Simulation summary

We ran r²SCAN on F_{i}–V_{In} in c-indium oxide (In site surrounded by 6 O atoms averaging 2.19 Å away, m_tot(q = 0) = 2 μB, m_tot(q = -1) = 1 μB) (remark: the same atoms are lower as another defect; one charge is never the lowest (negative U); from an extrapolated curve; such barriers missed their lab check, and real ones can be far lower) and found that its Marcus electron-capture barrier, q = 0 is 0.14 eV.